{"formula": "Cu8Au2Ge", "sg": "No. 12", "xc": "r2SCAN", "volume [Å³/atom]": 13.6}
{"formula": "Sr3CuGe2", "sg": "No. 62", "xc": "r2SCAN", "resistivity times mean free path along worst axis [×10⁻¹⁶ Ω m²]": 217}
{"formula": "VRu2Ir", "sg": "No. 44", "xc": "r2SCAN", "sizes of spin moments (with spin-orbit coupling, V) [μB]": 0.26, "net spin moment (with spin-orbit coupling) [μB per formula unit]": 0.22}
{"formula": "ordered Na0.5Li1.5Ge", "sg": "No. 62", "xc": "r2SCAN", "bulk modulus [GPa]": 31}
{"formula": "YCu2Zn2", "sg": "No. 139", "xc": "r2SCAN", "unscreened plasma energy of free electrons [eV]": 6.76, "least unscreened plasma energy over polarisations [eV]": 6.04, "lowest plasmon [eV]": 12.88, "plasmonic quality −ε1/ε2 at 633 nm": 1.9, "sunlight absorbed by an opaque piece [%]": 23, "daylight through a 10 nm film [%]": 45}
{"formula": "HfTa2Ru3", "sg": "No. 123", "xc": "r2SCAN", "magnetisation [T]": 0.12, "spin polarisation at Fermi level [%]": 62}
{"formula": "Ca2PbSe3", "sg": "No. 71", "xc": "r²SCAN+rVV10", "electron mass (along b) [m_e]": 0.086, "electron mass (along a) [m_e]": 1.0, "electron mass (along c) [m_e]": 1.1}
{"formula": "CaLa3Se4", "sg": "No. 65", "xc": "r²SCAN+rVV10", "volume [Å³/atom]": 27.6}
{"formula": "Cs5NaBr6", "sg": "No. 12", "xc": "r²SCAN+rVV10", "field gradient Vzz (Na) [×10²¹ V/m²]": 0.129, "field gradient's asymmetry (Na)": 0.14, "quadrupole coupling size (Na) [MHz]": 0.325, "highest NQR line (Na) [MHz]": 0.163}
{"formula": "Fr2TaTe3O12", "sg": "R-3m", "xc": "r2SCAN", "states at Fermi level with spin-orbit coupling [per eV per atom]": 0.16}
{"formula": "Sr3ZnRu2O9", "sg": "No. 164", "xc": "r2SCAN", "electron mass (in the ab plane) [m_e]": 2.4, "electron mass (along c) [m_e]": 8.7}
{"formula": "RbAgTcF6", "sg": "No. 163", "xc": "r2SCAN", "site moments (Tc) [μB]": 1.73, "site moments (F) [μB]": 0.07}
{"formula": "CaZnAl2", "sg": "No. 63", "xc": "r2SCAN", "mean Bader charge (Ca) [e]": 1.33, "mean Bader charge (Zn) [e]": -1.52, "mean Bader charge (Al) [e]": 0.09}
{"formula": "tetragonal tungsten bronze K2LaTa5O15", "xc": "r2SCAN", "energy of formation [eV/atom]": -3.18}
{"formula": "SrSn4(PO4)6", "sg": "R-3", "xc": "r2SCAN", "elastic constant (C11) [GPa]": 115, "elastic constant (C12) [GPa]": 17.0, "elastic constant (C13) [GPa]": 57.3, "elastic constant (C33) [GPa]": 175, "elastic constant (C44) [GPa]": 64.0, "elastic constant (C14) [GPa]": -9.9}
{"formula": "La2YSnC", "sg": "P4/mmm", "xc": "r2SCAN", "states at Fermi level with spin-orbit coupling [per eV per atom]": 0.49}
{"formula": "SrTbCuS3", "sg": "Cmcm", "xc": "r2SCAN", "hole mass (along a) [m_e]": 0.66, "hole mass (along c) [m_e]": 1.3, "hole mass (along b) [m_e]": 2.4}
{"formula": "gamma-MnO(OH)", "sg": "P21/c", "xc": "r²SCAN+U", "electron density of states mass [m_e]": 4.7, "effective density of conduction states at 300 K [per cm³]": 2.6e+20, "distance to the next conduction band of its spin [eV]": 0.00, "hole mass [m_e]": 4.7, "hole density of states mass [m_e]": 4.8, "effective density of valence states at 300 K [per cm³]": 2.7e+20}
{"formula": "SrPdAuGa2", "sg": "No. 129", "xc": "r2SCAN", "energy of formation [eV/atom]": -0.71}
{"formula": "Sc2VFe3", "sg": "No. 194", "xc": "r2SCAN", "width of hyperbolic range [eV]": 0.00, "mean interband ε2 from 800 to 2500 nm": 39}
{"formula": "KSbPo2", "sg": "C2/c", "xc": "r²SCAN+rVV10", "electrons per atom (filled shells, K 3p)": 6.0, "band centre from the valence band top (filled shells, K 3p) [eV]": -13.85, "electrons per atom (filled shells, Sb 5s)": 1.9, "band centre from the valence band top (filled shells, Sb 5s) [eV]": -8.57, "electrons per atom (filled shells, Sb 5p)": 2.9, "band centre from the valence band top (filled shells, Sb 5p) [eV]": -2.74}
{"formula": "Ca2InGaO5", "sg": "No. 36", "xc": "r²SCAN shifted to the HSE06 gap", "refractive index at 589 nm (along a)": 1.92, "refractive index at 589 nm (along b)": 1.90, "refractive index at 589 nm (along c)": 1.91}
{"formula": "V6Mo5Ge", "sg": "Immm", "xc": "r2SCAN", "interband ε2 (0.5 eV)": 98, "interband ε2 (0.75 eV)": 83, "interband ε2 (1 eV)": 63, "interband ε2 (1.25 eV)": 52, "interband ε2 (1.5 eV)": 44, "interband ε2 (2 eV)": 30}
{"formula": "Sc3AgC", "sg": "No. 140", "xc": "r2SCAN", "magnetisation [T]": 0.036, "spin polarisation at Fermi level [%]": -15}